Calculated properties

Crystal; Symmetry; Theory; net magnetization [Bohr magnetons per atom]
YTiS3; Pnma; r²SCAN; 0.20
RbTl2ReF8; P2/m; r²SCAN; 0.00
rhombohedral potassium protactinium zirconium telluride K4Pa3ZrTe8; No. 166; r²SCAN+rVV10; 0.00
triclinic MnAgPO4; No. 2; r²SCAN+U; 0.00